Simulation summary

We ran HSE06 hybrid DFT on tetragonal Sr<sub>2</sub>ZrRuO<sub>6</sub> in P4/mmm and found that its largest spin moment on one atom is 1.256 μB. When NbZrGe2O8 in I-4m2 is calculated with r²SCAN+rVV10, the density of states within about 0.4 eV of the Fermi level is 0.272 states/eV per atom. We ran HSE06@PBE on GaAlSb2 in P3m1 and found that its calculated smallest direct gap is 0.758 eV. We ran revPBE on monoclinic ordered CdTe<sub>0.25</sub>Se<sub>0.25</sub>S<sub>0.5</sub> in Cm (remark: doubtful) and found that its hole mass (harmonic mean over directions) is 0.248 m_e. When orthorhombic SnGePbSiO<sub>8</sub> in Imm2 is calculated with DFT (PBE), the calculated smallest direct gap is 0.439 eV. We ran PET-OMat-S (machine-learned potential) on rhombohedral GeSnCSe in R3m (under an applied pressure of 2 GPa) and found that its volume is 19.2 Å³/atom. When Pb4SSe2Te in Pmm2 (-3% biaxial strain in the (001) plane) is calculated with DFT (PBEsol), the calculated smallest direct gap is 0.578 eV. When trigonal RbAgI<sub>2</sub> in P-3m1 is calculated with PET-OMat-S (machine-learned potential), the lowest optical phonon at the zone centre (negative if imaginary) is 29.20 cm⁻¹. When trigonal Ti<sub>3</sub>Nb<sub>3</sub>Al<sub>2</sub>C<sub>4</sub> in P3m1 (+1.5% (0001) biaxial strain) is calculated with r2SCAN meta-GGA, the calculated band gap is 0.00 eV. When dolomite-type SrB<sub>2</sub>SnO<sub>6</sub> (+3% (0001) biaxial strain, out-of-plane dimension fixed) is calculated with DFT (PBE), the energy relative to the unstrained cell is 18.79 meV/atom and the mean in-plane stress, positive in tension is 8.027 GPa. When NbWTi2O8 in Cm is calculated with PET-OMat-S (machine-learned potential) (remark: doubtful: it relaxed to a cell whose proportions differ from the given one's by over 8%), the volume is 12.9 Å³/atom. We ran PET-MAD-S 1.6 (machine-learned potential) on orthorhombic IrCu<sub>3</sub> in Cmmm and found that its volume is 12.7 Å³/atom.